Calculated properties

chromium triiodide (CrI₃), two-dimensional crystal / WC / ionization energy 5.8 eV
rhombohedral V₃Bi₂ (R-3m) / rev-vdW-DF2 (remark: doubtful: it includes the strain energy of another functional's geometry) / formation energy 0.2 eV per atom
AgCuAl3 (P3m1), (11-20) surface, 4.2 Å film / r²SCAN / mean distance to the nearest neighbour 2.547 Å / distance between the film's outermost nuclei 2.502 Å / shortest distance between two atoms 2.506 Å
orthorhombic zinc diselenite (ZnSe₂O₅) (Pbcn), V(Se)⁰, 32-atom cell / r²SCAN / net spin moment of the cell 1.997 μB / largest spin moment on one atom 1.081 μB
tetragonal Hf₃ZrO₈ (I-42m), Oᵢ⁰, 24-atom cell / HSE06@PBE / calculated widest gap near the Fermi level 6.183 eV / calculated gap between filled and empty levels 6.183 eV
tetragonal Cs₂SbCl₆ (I4₁/amd) / HSE06+D3(BJ) (remark: doubtful: the run may have ended in a false, metastable or unconverged electronic or spin state) / calculated widest gap near the Fermi level 2.804 eV / calculated gap between filled and empty levels 0.661 eV
orthorhombic BaSrFe₄P₃Br₃ (Amm2) / PBEsol / mean distance from Sr to its 12 nearest neighbours 3.340 Å
B1 vanadium carbide, Mo(V), 1 in 16 / LAK / density of states within about 0.4 eV of the Fermi level 0.530 states/eV per atom
YInAlN3 (P3m1), neutral Al vacancy, 24-atom cell / PBE (remark: doubtful: the moment doesn't fit the electron count, so bands are partly filled on this k-mesh) / net spin moment of the cell 1.489 μB / largest spin moment on one atom 0.321 μB
rhombohedral YSc₂In₂N₅ (R3m), Y(In)⁰ (site 1 of 2), 30-atom cell / TPSS / calculated widest gap near the Fermi level 1.200 eV / calculated gap between filled and empty levels 1.200 eV
tetragonal Li₂GaPTe (P4/mmm) / PBEsol+D3(BJ) / density of states within about 0.4 eV of the Fermi level 0.242 states/eV per atom
tetragonal TiHf₂C₂N (I4mm) / SCAN / density of states within about 0.4 eV of the Fermi level 0.223 states/eV per atom
orthorhombic WHfO₄(0 1 0) (Pmmm), 10.3 Å film / PBE / work function 5.6 eV
Ni2B (I4/mcm), (101) surface, 6.4 Å film / vdW-DF2 (remark: doubtful: it includes the strain energy of another functional's geometry) / surface energy 1.7 J/m²
HgSbS3, sheet / PBE / electron effective mass 0.39 electron masses
rock-salt SrSe (Fm-3m), (110) surface, 8.8 Å film / r²SCAN / ionization energy 4.4 eV